α-cristobalite SiO2(101) at a single-silanol coverage of 4.9 groups/nm², etch step (*O)3Ti(OH) + HCl(g) → (*O)3TiCl + H2O(g) (HCl replacing OH; Ti in place of the reacting Si atom), 1.63 nm² cell | r²SCAN+rVV10 (remark: the saddle covers only a later part of the step) | Ti-Cl distance at the transition state (a bond that the reaction forms): 2.26 Å | O-H distance at the transition state (a bond that the reaction forms): 0.97 Å | chlorine–hydrogen separation in the transition state for the bond that breaks: 2.22 Å | titanium–oxygen separation in the transition state for the bond that breaks: 3.18 Å